According to rev-vdW-DF2, the band of the O-H stretch of weakly hydrogen-bonded OH bonded to Si (the lower in wavenumber of 2 such; 2 modes per cell) at the reacting site after the step O-H* + RuCpEt(CO)2 → O-Ru(C5H5)(CO)2* + C2H6 on α-cristobalite SiO2(101) with 4.9 single silanols per nm² (1.6 nm² cell) (remark: not checked against measurements; the product may have lower forms) has an infrared intensity per cell for polarization perpendicular to the surface of 21 km/mol.